{"compound": "orthorhombic BaSiGe", "space_group": "No. 38", "method": "DFT-LDA", "remark": "doubtful: it includes the strain energy of another functional's geometry", "energy of mixing from BaSi2 and BaGe2 in the P6/mmm structure [meV/atom]": 27.07}